Simulation summary

PBEsol predicts that Ag substituting for Zn (6-fold site) in Ca3PtZn8 [R-3m] (1 in 32) has an energy of substitution of 0.02 eV. r2SCAN gives a neutral S vacancy (VS) (next to 2 Ti and 1 Zr) in a sheet of zirconium titanium sulfide Zr2TiS6 (27-site supercell) an ionization energy of 5.34 eV. LDA+U gives a Cu-for-Mg substitution (CuMg) in huanzalaite (magnesium tungstate) (on 1 of 4 sublattice sites) a total spin moment per cell of 1 μB and a max. atomic spin moment m_s of 0.702 μB. PBEsol gives intermetallic Ba3Mg2Zn [#123] a N(E) within ~0.2 eV of E_F of 0.867 states/eV per atom, a modulus of rigidity (Hill average) of 11.82 GPa, a VRH-averaged elastic modulus E of 29.57 GPa, a C11 of 27.66 GPa, a C12 of 14.02 GPa and a C13 of 16.80 GPa. vdW-DF gives a neutral Sn vacancy (VSn) in calcium tin oxide Ca6Sn2O [#225] (36-site supercell) (remark: doubtful: a missing or small moment may come from starting with too little spin, or none) a total spin moment per cell of 0.000 μB and a max. atomic spin moment m_s of 0.000 μB. rVV10 predicts that intermetallic CoPdNi2 [#123] has a theoretical band gap of 0.00 eV. PBEsol predicts that a neutral Cu-on-Ge antisite in Pt2Cu5Ge [Pbam] (32-atom cell) has a N(E) within ~0.4 eV of E_F of 0.293 states/eV per atom. r2SCAN predicts that Mo3Ru5 [P-6m2] has a formation energy per atom of 0.08 eV/atom.